With optB86b-vdW, we obtain for B2 cobalt aluminide [Pm3̄m, no. 221] (uniaxial strain ε = -2% along [001]) a mean atomic volume of 11.3 Å^3/atom.

Calculations on ordered In₀.₅Ga₀.₅N [P4̄m2, no. 115] with LDA yield a mean atomic volume of 13.1 Å^3/atom.